DFT results

[r²SCAN0] ordered Zn0.5Cd0.5Te (P-4m2, #115) (remark: doubtful: it includes the strain energy of another functional's geometry): mixing energy relative to CdTe and ZnTe in the F-43m structure = 11.06 meV atom⁻¹